DFT results

RPBE//rev-vdW-DF2 run on the reaction CCCCC* → CCCC* + C* on Mo(321) (remark: not checked against measurements) finished: ΔE_rxn (species adsorbed separately) = 0.03 eV
r²SCAN+rVV10//rev-vdW-DF2 run on the reaction RuF* → Ru* + F* on Ru(0001) precovered with 15.7 Si per nm², 1.02 nm² cell (remark: this method puts whole depositions too far uphill; the layer is metastable) finished: ΔE_rxn (species adsorbed separately) = -0.25 eV
rev-vdW-DF2 on r²SCAN+rVV10 geometries run on densified amorphous SiO2, reaction Si-O + H2O → Si-OH + H-O of one molecule with one Si-O bond, mean over 3 typical bonds (remark: the same calculation in r2SCAN+rVV10 missed its lab check on reaction energies; the glass is a bond-switching model; at some sites the attacked bond doesn't fully break) finished: ΔEr with respect to the isolated gas molecule and the empty glass host (exothermic if < 0) = 0.90 eV
RPBE//r²SCAN+rVV10 run on m-HfO2(-111), clean surface, etch step SOCl2(g) → Cl (on 1 Hf) + SOCl (on 2 Hf and 1 O) (SOCl2 breaking its S-Cl bond), lateral cell area of 1.31 nm² (remark: not checked against measurements) finished: reaction energy ΔEr from the isolated reactants to the product = -1.14 eV
RPBE//rev-vdW-DF2 run on surface reaction SiF3CH3_ads → CH3_ads + SiF3_ads on tetragonal WSi2(112), Si termination (remark: not checked against measurements) finished: ΔE_rxn (species adsorbed separately) = -0.89 eV
RPBE//rev-vdW-DF2 run on elementary step Al(CH2CHCH2)(CH3)* → Al(CH3)* + CH2CHCH2* on NiAl(110) with mixed Al/Ni termination (remark: this method puts whole depositions too far uphill) finished: ΔE_rxn (species adsorbed separately) = 0.08 eV
r²SCAN+rVV10//rev-vdW-DF2 run on the reaction CF2* → CF* + F* on Ir(211) (remark: not checked against measurements) finished: ΔE_rxn (species adsorbed separately) = -0.72 eV
rev-vdW-DF2 run on CH3CH* → CH3C* + H* on W(110) (remark: not checked against measurements) finished: ΔE_rxn (species adsorbed separately) = -0.93 eV
r²SCAN+rVV10//rev-vdW-DF2 run on surface reaction SiCl3N(CH3)2_ads → N(CH3)2_ads + SiCl3_ads on tetragonal MoSi2(112), Si termination (remark: not checked against measurements) finished: ΔE_rxn (species adsorbed separately) = -0.85 eV
HSE06-D3(BJ)//r²SCAN+rVV10 run on Si0.5Ge0.5(100), with OH on each dimer's Si and H on its Ge, on alternate sides of the row, reaction Ge-H* + BuSH → Ge-SBu* + H2 (BuSH = butanethiol), lateral cell area: 1.22 nm² (remark: not checked against measurements; one random arrangement of the alloy) finished: final-state energy with products adsorbed, relative to reactants at infinite separation = -0.92 eV, reaction energy between isolated reactants and isolated products = -0.85 eV, by-product desorption energy = 0.07 eV
r²SCAN+rVV10//rev-vdW-DF2 run on CH3CH(CH3)NH2* → CH3C(CH3)NH2* + H* on Rh(111) (remark: not checked against measurements; the slab's lower magnetic state isn't used) finished: ΔE_rxn (species adsorbed separately) = -0.23 eV
RPBE//r²SCAN+rVV10 run on H-covered Si(110) with one adatom bound to each topmost Si, etch step (*Si)(*SiH)2SiH + H(g) → (*SiH)2SiH2 + *Si• (H• breaking the Si-Si back bond), periodic slab with a lateral area of 1.25 nm² (remark: not checked against measurements) finished: energy of the product state with respect to the non-interacting reactants = -0.88 eV
optB88-vdW//rev-vdW-DF2 run on MoOI2* → MoI2* + O* on the Si-terminated Mo3Si(110) surface (remark: this method puts whole depositions too far uphill) finished: ΔE_rxn (species adsorbed separately) = 0.24 eV
optB88-vdW//rev-vdW-DF2 run on dissociation of adsorbed CH3CCHCCH2 into adsorbed CH2CCHCCH2 and an adsorbed H atom on Si-terminated PtSi(011) (axes b < a < c) (remark: not checked against measurements) finished: ΔE_rxn (species adsorbed separately) = 0.58 eV
rev-vdW-DF2//r²SCAN+rVV10 run on amorphous Al2O3 with 7.2 OH per 100 Å² of surface, reaction Mo(CO)6 → Mo(CO)5* + CO at a full inhibitor layer of (dimethylamino)trimethylsilane (bound by SiMe3(NMe2) + H* → SiC3H9* + C2H7N; 2.7 per nm²), lateral cell area: 1.11 nm² (remark: not checked against measurements; one patch of a glass that a learned potential made; the separated products may be too high; the slab has a lower form) finished: reaction energy between isolated reactants and isolated products = 1.69 eV
rev-vdW-DF2//r²SCAN+rVV10 run on bare GaN(10-10) surface, reaction Zn(C2H5)2(g) → ZnC2H5* + C2H5* (dissociative adsorption; ZnC2H5 goes to the N atom and C2H5 to the Ga atom) at two bonded surface atoms (bare Ga and bare N), 1.32 nm² slab cell (remark: not checked against measurements) finished: overall reaction energy, from the separated reactants to the product = -2.44 eV
r²SCAN+rVV10 run on clean (111) surface of copper, reaction SiH3(NiPr2) → C6H16NSi* + H* (by C-H scission; SiH3(NiPr2) = (diisopropylamino)silane), lateral cell area: 0.88 nm² (remark: not checked against measurements) finished: final-state energy with products adsorbed, relative to reactants at infinite separation = -0.37 eV
PBE0-D3(BJ) on r²SCAN+rVV10 geometries run on vitreous GeO2, reaction Ge-O + H2O → Ge-OH + H-O of one molecule with one Ge-O bond, lowest located in a site search for this bond type (remark: the same calculation in r2SCAN+rVV10 missed its lab check on reaction energies; a learned potential made the glass) finished: ΔEr with respect to the isolated gas molecule and the empty glass host (exothermic if < 0) = -0.73 eV
r²SCAN+rVV10//rev-vdW-DF2 run on reaction CCCC* → 2 C2* on Si-terminated C54-TiSi2(111) (remark: not checked against measurements; the surface itself rearranges) finished: ΔE_rxn (species adsorbed separately) = 0.21 eV
optB88-vdW//r²SCAN+rVV10 run on clean (111) surface of platinum, reaction [C4H9S]* + HfCl4 → Cl* + [C4H9S]HfCl3 at a full inhibitor layer of butanethiol (bound by BuSH → C4H9S* + ½ H2; 5.4 per nm²), lateral cell area: 1.67 nm² (remark: not checked against measurements; the separated products may be too high) finished: reaction energy between isolated reactants and isolated products = 1.85 eV
RPBE//rev-vdW-DF2 run on reaction Ti(CH3CH(CH3)O)3N* → Ti(CH3CH(CH3)O)2N* + CH3CH(CH3)O* on N/Ti-terminated TiN(100) (remark: this method puts whole depositions too far uphill) finished: ΔE_rxn (species adsorbed separately) = 0.11 eV
ωB97M-V//r²SCAN+rVV10 run on NH2/NH-terminated amorphous Si3N4 (4.3 NH2/nm², 4.3 NH/nm²), reaction NH2* + PhSH → SPh* + NH3 (PhSH = benzenethiol), lateral cell area: 1.16 nm² (remark: not checked against measurements; its edge-sharing tetrahedra may be unusually reactive; one patch of a glass that a learned potential made; the slab has a lower form) finished: final-state energy with products adsorbed, relative to reactants at infinite separation = -0.38 eV, reaction energy between isolated reactants and isolated products = -0.23 eV, by-product desorption energy = 0.15 eV
RPBE//rev-vdW-DF2 run on SiCl3I* dissociation to SiCl2I* + Cl* over the Ru/Si-terminated CsCl-type RuSi(110) slab (remark: not checked against measurements) finished: ΔE_rxn (species adsorbed separately) = -0.85 eV
rev-vdW-DF2 run on SiHN(C(CH3)(NCH3))(CH3)* → SiN(C(CH3)(NCH3))(CH3)* + H* on the Co/Si-terminated CoSi(100) surface (remark: not checked against measurements) finished: ΔE_rxn (species adsorbed separately) = 0.22 eV